{"compound": "alpha-gallium nitride", "system": "As on the Ga site, charge +1, spin 1/2, about C3v symmetry, nucleus: N with 3 Ga at 1.93 Å and 1 As at 2.16 Å, with the most spin", "method": "DD-PBE0 on HSE06 geometries", "remark": "this charge is never the stable one", "isotropic hyperfine parameter A_iso of ¹⁴N [MHz]": 98.2, "dipolar hyperfine coupling T of ¹⁴N (A∥ = A_iso + 2T) [MHz]": 16.8, "¹⁴N NQCC [MHz]": 1.05, "∫(ρ↑ − ρ↓) dV over the atom's Voronoi cell [electrons]": 0.338}
{"compound": "beta-Si3N4", "space_group": "P63/m", "system": "Mg on Si's site, charge 0, spin 1, about Cs symmetry, nucleus: N with 3 Si at 1.74 to 1.77 Å, 2.84 Å from the atom with the most spin, mean of 2 alike", "method": "PBEsol on HSE06 geometries", "isotropic hyperfine parameter A_iso of ¹⁴N [MHz]": 2.25, "dipolar hyperfine coupling T of ¹⁴N (A∥ = A_iso + 2T) [MHz]": 2.78, "¹⁴N NQCC [MHz]": -1.25, "∫(ρ↑ − ρ↓) dV over the atom's Voronoi cell [electrons]": 0.105}